Formula	Space group	Case	Theory	Remark	Result
amorphous Al2O3 film on amorphous In3GaZn2O8	-	O atom (bonded to 2 Zn at 1.95 to 1.96 Å and 2 In at 2.10 to 2.31 Å; 1.7 Å into the amorphous In3GaZn2O8 from the interface) in a stack	HSE06 ΔSCF	atoms' shifts narrowly missed their lab check; one small model of the interface	E_B − ⟨E_B⟩ for O 1s (average taken inside the amorphous In3GaZn2O8) 0.56 eV
amorphous Al2O3 on amorphous InGaZn4O7	-	O atom (bonded to 2 Al at 1.84 to 1.94 Å and 2 Zn at 2.04 to 2.09 Å; 3.1 Å from the defect's centre; 0.1 Å into the amorphous Al2O3 from the interface) at C on O's site with added H (charge 0; spin moment 1 μB; 1.4 Å into the amorphous InGaZn4O7 from the interface) in a stack	HSE06 ΔSCF	atoms' shifts narrowly missed their lab check; one small model of the interface; the mean of any spin-split line; includes a wider rearrangement of the stack; a lower structure may be missing	O 1s core-level shift relative to the same atom in the defect-free structure -0.06 eV
a-InGaZnO (In:Ga:Zn = 1:1:2)	-	O atom (neighbours Ga at 1.80 Å (which has 4 O), Zn at 1.96 Å (4 O), Zn at 1.96 Å (4 O)), no defects, quench #2	r2SCAN ΔSCF	not checked against measurements; a learned potential made the glass	ΔBE(O 1s) relative to the O mean in the defect-free film -0.03 eV
bare C54-TiSi2(001)	-	O atom (bonded to H and C, and to Ti of the surface) of intact adsorbed CF3COOH, coverage 0.64 per nm²	r2SCAN ΔSCF on r2SCAN+rVV10 geometries	not checked against measurements; the thin slab distorts; the surface is metastable, as it has a lower form	XPS chemical shift of O 1s vs. O bonded to H and C in the free CF3COOH molecule, corrected by adding the adsorbate-free surface's work function -3.35 eV; initial-state part of the O 1s shift (relative to O bonded to H and C in gaseous CF3COOH, after adding the adsorbate-free surface's work function) -0.33 eV; final-state (screening) part of the O 1s shift (relative to O bonded to H and C in gaseous CF3COOH, after adding the adsorbate-free surface's work function) -3.02 eV
monoclinic IGZO	P2/m	gallium-on-zinc antisite defect, Ga and Zn ordered in rows, charge +1, atom: O with 3 Ga at 1.90 to 1.95 Å and 1 Zn at 2.42 Å, 1.9 Å from the defect	r2SCAN ΔSCF	such values missed their lab check	ΔE_B(O 1s) relative to the same site in the perfect lattice 0.80 eV; O 1s XPS chemical shift vs. the mean of all oxygen sites in the defect-free crystal 1.07 eV; initial-state contribution to the O 1s core-level shift relative to the same site in the perfect crystal 0.79 eV; core-hole screening component of the oxygen 1s XPS chemical shift vs. the same crystallographic site in the defect-free crystal 0.01 eV
clean (0001) face of Al2O3 in the alpha phase	-	O atom (bonded to O and Al of the surface) of adsorbed atomic O, coverage 0.73 × 10¹⁴ cm⁻²	PBEsol ΔSCF on r2SCAN+rVV10 geometries	not checked against measurements; less sure, as electrons probably drifted into a level that the hole pulls down	O 1s binding energy shift relative to O bonded to 2 H in gas-phase H2O -3.45 eV
amorphous Si3N4 surface with 4.3 NH2 and 4.3 NH groups per nm²	-	O atom (in C6MoO6; bonded to C; 5.1 Å above the adsorbate-free surface's top heavy atom) of reacted Mo(CO)6 (turned into C6H2MoNO6 (with NH2 from the slab, on Si)), coverage 0.86 × 10¹⁴ cm⁻²	PBEsol ΔSCF on r2SCAN+rVV10 geometries	not checked against measurements; one small patch, and a learned potential made the glass; the surface is metastable, as it has a lower form; other products may be lower	core-level O 1s binding-energy shift (relative to O bonded to C in gaseous hexacarbonylmolybdenum) -3.01 eV
cubic Y2O3	Ia-3	vacancy of O, charge +2, atom: O with 4 Y at 2.17 to 2.50 Å, 2.9 Å from the defect	HSE06 ΔSCF on r2SCAN geometries	such values missed their lab check	change in oxygen 1s binding energy from its perfect-crystal value 0.76 eV
(101) face of alpha-cristobalite SiO2 carrying 4.9 hydroxyls per square nanometre as single silanols	-	O atom (bonded to C and Al; accepting an H bond from O; one of 2 alike) of intact adsorbed Al(OMe)3, coverage 0.61 × 10¹⁴ cm⁻²	PBEsol ΔSCF on r2SCAN+rVV10 geometries	not checked against measurements	core-level O 1s binding-energy shift (relative to O bonded to C and Al in gaseous Al(OMe)3) -0.54 eV
a-InGaZnO (In:Ga:Zn = 3:2:1)	-	O atom (neighbours Ga at 1.84 Å (which has 4 O), Zn at 1.96 Å (4 O), In at 2.04 Å (4 O); 2.72 Å from the defect) at an O vacancy (charge +2; the missing O was bonded to 2 In and 1 Zn; nearest metals In at 2.3 Å, In at 2.6 Å, Zn at 2.8 Å, Ga at 2.9 Å and Ga at 3.4 Å)	r2SCAN ΔSCF	not checked against measurements; a learned potential made the glass; without the cell's charged background, about 0.2 eV higher per unit of positive charge	ΔBE(O 1s) relative to the O mean in the defect-free film 0.23 eV
a-InGaZnO (In:Ga:Zn = 4:2:3)	-	O atom (neighbours Zn at 1.93 Å (which has 4 O), Zn at 1.99 Å (4 O), Zn at 2.00 Å (4 O), In at 2.14 Å (5 O); 2.71 Å from the defect) at interstitial H (charge -1; as H on metal; nearest metals Zn at 1.8 Å, In at 1.9 Å, Zn at 3.0 Å, Zn at 3.1 Å and In at 3.2 Å)	HSE06 ΔSCF on r2SCAN geometries	not checked against measurements; a learned potential made the glass; usually not the lowest form at this charge; without the cell's charged background, about 0.2 eV higher per unit of positive charge	ΔBE(O 1s) relative to the O mean in the defect-free film -0.07 eV
amorphous Al2O3 film on amorphous InGaZnO4	-	O atom (bonded to 3 Al at 1.79 to 1.81 Å; 2.8 Å from the defect's centre; 1.5 Å into the amorphous Al2O3 from the interface) at an O vacancy with added N (charge -1; 0.1 Å into the amorphous InGaZnO4 from the interface) in a stack	PBEsol ΔSCF on HSE06 geometries	atoms' shifts narrowly missed their lab check; one small model of the interface; includes a wider rearrangement of the stack; the band offset between the layers probably has the wrong sign	O 1s chemical shift from the average binding energy in the bulk-like region of the amorphous InGaZnO4 in the absence of the defect 0.81 eV; initial-state part of ΔE_B(O 1s) w.r.t. the mean E_B of interior sites in amorphous InGaZnO4 with the defect absent -0.47 eV; O 1s final-state shift, referenced to the mean peak position in the interior of the pristine amorphous InGaZnO4 1.28 eV
bixbyite indium(III) oxide	Ia-3	substitutional sodium impurity at the indium site, charge -2, on the In site with 6 O at 2.18 Å, atom: O with 3 In at 2.07 to 2.16 Å and 1 Na at 2.34 Å, 2.3 Å from the defect	r2SCAN ΔSCF	such values missed their lab check	change in oxygen 1s binding energy from its perfect-crystal value -1.25 eV; initial-state term of ΔE_B(O 1s) (defective minus perfect crystal) -1.36 eV; screening contribution to the O 1s binding-energy shift with respect to the pristine crystal 0.11 eV
amorphous In-Ga-Zn oxide (In:Ga:Zn = 5:1:6)	-	O atom (neighbours In at 2.02 Å (which has 5 O), In at 2.19 Å (6 O), In at 2.20 Å (7 O); 2.93 Å from the defect) at an O vacancy (charge +2; the missing O was bonded to 1 In and 3 Zn; nearest metals Zn at 1.8 Å, Zn at 2.4 Å, Zn at 2.5 Å, Zn at 2.9 Å and In at 3.2 Å)	r2SCAN ΔSCF	not checked against measurements; a learned potential made the glass; without the cell's charged background, about 0.2 eV higher per unit of positive charge	ΔBE(O 1s) relative to the O mean in the defect-free film -0.91 eV
bare Si(100) in the p(2×2) buckled-dimer reconstruction	-	O atom (in OS; bonded to S, and to Si of the surface) of reacted SOCl2 (split into OS (on Si) and 2 × Cl (on Si)), coverage 0.85 × 10¹⁴ cm⁻²	r2SCAN ΔSCF on r2SCAN+rVV10 geometries	not checked against measurements; other products may be lower	O 1s binding energy minus that of O bonded to S in gaseous SOCl2 -2.79 eV; initial-state contribution to the oxygen 1s chemical shift from oxygen bonded to sulfur in SOCl2 vapour -0.39 eV; electronic relaxation part of the oxygen 1s XPS shift, referenced to O attached to S in SOCl2 vapour -2.40 eV
a-InGaZnO (In:Ga:Zn = 2:1:1)	-	O atom (of a hydroxyl; neighbours Ga at 2.02 Å (which has 3 O), In at 2.19 Å (5 O), In at 2.29 Å (7 O); H at 1.043 Å; 1.04 Å from the defect) at interstitial H (charge -1; as a hydroxyl; nearest metals Ga at 2.4 Å, In at 2.7 Å, In at 2.7 Å, In at 2.8 Å and In at 2.8 Å)	r2SCAN ΔSCF	a learned potential made the glass; metals trap two of the electrons, and in HSE06 such forms are almost never as stable as charge +1; without the cell's charged background, about 0.2 eV higher per unit of positive charge	ΔBE(O 1s) relative to the O mean in the defect-free film 0.60 eV
amorphous HfO2 with 6.7 OH groups/nm²	-	O atom (bonded to Mo; accepting an H bond from O) of intact adsorbed MoO2Cl2, coverage 0.84 × 10¹⁴ cm⁻²	r2SCAN ΔSCF on r2SCAN+rVV10 geometries	not checked against measurements; one small patch, and a learned potential made the glass; less sure, as electrons probably drifted into a level that the hole pulls down	O 1s binding energy minus that of O bonded to Mo in gaseous MoO2Cl2 -2.74 eV; electronic relaxation part of the oxygen 1s XPS shift, referenced to O attached to Mo in MoO2Cl2 vapour -1.54 eV
pristine RuAl (110) facet	-	O atom (bonded to H and Si, and to Ru of the surface) of intact adsorbed SiMe3(OH), coverage 1.00 × 10¹⁴ cm⁻²	RPBE ΔSCF on r2SCAN+rVV10 geometries	not checked against measurements	core-level O 1s binding-energy shift (relative to O bonded to H and Si in gaseous SiMe3(OH), after adding the adsorbate-free surface's work function) -0.84 eV
4H-SiC/SiO2 heterostructure formed on the polar faces	-	O atom (bonded to 2 Si at 1.61 to 1.67 Å with an angle of 118°; 1.7 Å from the defect's centre; 3.0 Å into the amorphous SiO2 from the interface at the Si face (0001) of 4H-SiC) at a Si dangling bond (backed by three O) (charge 0; spin moment 1 μB; 4.6 Å into the amorphous SiO2 from the interface at the Si face (0001) of 4H-SiC) in a stack	r2SCAN ΔSCF on HSE06 geometries	atoms' shifts narrowly missed their lab check; one small model of the interface; the mean of any spin-split line	O 1s chemical shift from the average binding energy in the bulk-like region of the amorphous SiO2 in the absence of the defect -0.31 eV
a-InGaZnO (In:Ga:Zn = 1:3:2)	-	O atom (neighbours Ga at 1.86 Å (which has 4 O), Ga at 1.88 Å (4 O), Ga at 2.20 Å (4 O); 2.91 Å from the defect) at an O vacancy holding one H (charge +1; as H on metal; the missing O was bonded to 1 In, 1 Ga and 1 Zn; nearest metals Zn at 1.7 Å, Ga at 2.0 Å, In at 2.6 Å, Ga at 3.1 Å and Ga at 3.2 Å)	LAK ΔSCF on r2SCAN geometries	not checked against measurements; a learned potential made the glass; without the cell's charged background, about 0.2 eV higher per unit of positive charge	ΔBE(O 1s) relative to the O mean in the defect-free film 0.19 eV
amorphous HfO2 film on amorphous SiO2	-	O atom (bonded to 1 H at 0.96 Å, 1 Si at 1.71 Å and 1 Hf at 2.24 Å; bonded to the added H; 1.8 Å into the amorphous SiO2 from the interface) at interstitial H (charge +1; 2.3 Å into the amorphous SiO2 from the interface) in a stack	r2SCAN ΔSCF on HSE06 geometries	atoms' shifts narrowly missed their lab check; one small model of the interface; includes a wider rearrangement of the stack; atoms move off their sites	O 1s core-level shift relative to the same atom in the defect-free structure 1.41 eV
amorphous InGaO_x (In/Ga = 1/2)	-	O atom (neighbours Ga at 1.83 Å (which has 4 O), Ga at 1.86 Å (4 O), Ga at 1.94 Å (3 O); 3.0 Å from the defect) at an O vacancy (charge 0; the missing O was bonded to 1 In and 2 Ga; nearest metals Ga at 1.6 Å, Ga at 1.7 Å, In at 2.2 Å, In at 3.3 Å and Ga at 3.5 Å)	HSE06 ΔSCF on r2SCAN geometries	not checked against measurements; a learned potential made the glass	ΔBE(O 1s) relative to the O mean in the defect-free film 0.27 eV
amorphous In-Zn oxide (In:Zn = 1:3)	-	hydroxyl's O at an O vacancy holding two H (charge +2)	LAK ΔSCF on r2SCAN geometries	a learned potential made the glass; without the cell's charged background, about 0.2 eV higher per unit of positive charge	mean O 1s core-level binding-energy shift over 4 sites (relative to the O mean in the defect-free film) 1.63 eV; O 1s BE shift vs. the defect-free film's O mean (lowest of 4 sites) 1.45 eV; O 1s BE shift vs. the defect-free film's O mean (highest of 4 sites) 1.73 eV
amorphous InZnO_x (In/Zn = 1/1)	-	O atom (neighbours Zn at 2.02 Å (which has 3 O), Zn at 2.03 Å (5 O), In at 2.06 Å (5 O), In at 2.15 Å (5 O); 2.67 Å from the defect) at an O vacancy (charge 0; the missing O was bonded to 3 In and 1 Zn; nearest metals Zn at 1.8 Å, In at 2.0 Å, In at 2.5 Å, In at 2.7 Å and Zn at 2.8 Å)	HSE06 ΔSCF on r2SCAN geometries	not checked against measurements; a learned potential made the glass	ΔBE(O 1s) relative to the O mean in the defect-free film 0.21 eV